Calculated properties

amorphous SiO2 capped with amorphous Hf0.5Zr0.5O2, Si atom (bonded to 4 O at 1.58 to 1.65 Å; 3.3 Å from the defect's centre; 0.7 Å into the amorphous SiO2 from the interface) at interstitial H (charge -1; 0.5 Å into the amorphous SiO2 from the interface) in a stack
functional: PBEsol ΔSCF on HSE06 geometries
remark: atoms' shifts narrowly missed their lab check; one small model of the interface; includes a wider rearrangement of the stack; the frozen core made Si's shifts 12% too large in test molecules
core-level Si 2p binding-energy shift (relative to the mean line inside the amorphous SiO2 without the defect): -0.69 eV
initial-state part of the Si 2p shift (relative to the mean line inside the amorphous SiO2 without the defect): -0.26 eV
final-state (screening) part of the Si 2p shift (relative to the mean line inside the amorphous SiO2 without the defect): -0.43 eV

coherently strained Si0.5Ge0.5 on (001) silicon, Si atom (bonded to 2 Si at 2.36 Å and 1 Ge at 2.47 Å; 2.1 Å from the defect's centre; 0.7 Å into the Si from the interface) at a Ge vacancy (charge -1; spin moment 1 μB; 0.7 Å into the Si0.5Ge0.5 from the interface) in a stack
functional: r²SCAN ΔSCF on HSE06 geometries
remark: atoms' shifts narrowly missed their lab check; one small model of the interface; the mean of any spin-split line; includes a wider rearrangement of the stack; atoms move off their sites; the frozen core made Si's shifts 12% too large in test molecules
core-level Si 2p binding-energy shift (relative to the same atom without the defect): -0.92 eV

nitrided SiO2 film on the polar 4H-SiC surfaces, Si atom (bonded to 2 O at 1.57 to 1.61 Å, 1 H at 1.67 Å and 1 N at 1.68 Å; bonded to the added H; 1.5 Å into the amorphous SiO2 from the interface at the Si face (0001) of 4H-SiC) at an O vacancy with added H (charge +1; 0.8 Å into the amorphous SiO2 from the interface at the Si face (0001) of 4H-SiC) in a stack
functional: r²SCAN ΔSCF on HSE06 geometries
remark: atoms' shifts narrowly missed their lab check; one small model of the interface; a lower structure may be missing; the frozen core made Si's shifts 12% too large in test molecules; includes this model's interface dipole
core-level Si 2p binding-energy shift (relative to the mean line inside the 4H-SiC without the defect): 2.75 eV

SiO2 on GaN(1-100), Si atom (bonded to 3 O at 1.61 to 1.63 Å and 1 Si at 2.41 Å; 1.2 Å from the defect's centre; 4.6 Å into the amorphous SiO2 from the interface) at an O vacancy (charge 0; 4.3 Å into the amorphous SiO2 from the interface) in a stack
functional: PBEsol ΔSCF on HSE06 geometries
remark: atoms' shifts narrowly missed their lab check; one small model of the interface; the frozen core made Si's shifts 12% too large in test molecules
core-level Si 2p binding-energy shift (relative to the mean line inside the amorphous SiO2 without the defect): -0.84 eV
initial-state part of the Si 2p shift (relative to the mean line inside the amorphous SiO2 without the defect): -0.35 eV
final-state (screening) part of the Si 2p shift (relative to the mean line inside the amorphous SiO2 without the defect): -0.49 eV

Si4O5N2 film on the Si(001) substrate, Si atom (bonded to 2 O at 1.63 Å and 2 Si at 2.32 to 2.36 Å; bonded to the added O; 1.1 Å into the Si from the interface) at a regular Si-Si bond with added O (charge 0; 0.9 Å into the Si from the interface) in a stack
functional: PBEsol ΔSCF on HSE06 geometries
remark: atoms' shifts narrowly missed their lab check; one small model of the interface; the frozen core made Si's shifts 12% too large in test molecules
core-level Si 2p binding-energy shift (relative to the same atom without the defect): 0.53 eV
initial-state part of the Si 2p shift (relative to the same atom without the defect): 0.11 eV
final-state (screening) part of the Si 2p shift (relative to the same atom without the defect): 0.42 eV

SiO2 on Si0.5Ge0.5(001) pseudomorphic to Si, Si atom (bonded to 2 O at 1.65 to 1.66 Å and 2 Si at 2.30 to 2.32 Å; 2.5 Å from the defect's centre; 0.8 Å into the Si0.5Ge0.5 from the interface) at interstitial H (charge -1; 3.3 Å into the Si0.5Ge0.5 from the interface) in a stack
functional: r²SCAN ΔSCF on HSE06 geometries
remark: atoms' shifts narrowly missed their lab check; one small model of the interface; the alloy is an ordered stand-in; the frozen core made Si's shifts 12% too large in test molecules
core-level Si 2p binding-energy shift (relative to the same atom without the defect): -0.69 eV

amorphous InGaZnO4 capped with amorphous SiO2, Si atom (bonded to 5 O at 1.69 to 1.79 Å; bonded to the added O; 2.1 Å into the amorphous SiO2 from the interface) at interstitial O (charge -2; 1.6 Å into the amorphous SiO2 from the interface) in a stack
functional: r²SCAN ΔSCF on HSE06 geometries
remark: atoms' shifts narrowly missed their lab check; one small model of the interface; includes a wider rearrangement of the stack; atoms move off their sites; the frozen core made Si's shifts 12% too large in test molecules
core-level Si 2p binding-energy shift (relative to the mean line inside the amorphous SiO2 without the defect): -0.96 eV

gallium phosphide GaP, Si_Ga–Si_Ga pair, charge 0, atom: Si with 4 P at 2.27 to 2.56 Å and 1 Si at 2.54 Å, part of the defect
functional: HSE06 ΔSCF on r²SCAN geometries
remark: such values missed their lab check; one k-point can split like atoms by about 0.3 eV; the frozen core may make Si's shifts 10 to 20% too large
core-level Si 2p binding-energy shift (relative to Si on Ga's site at charge +1): -0.74 eV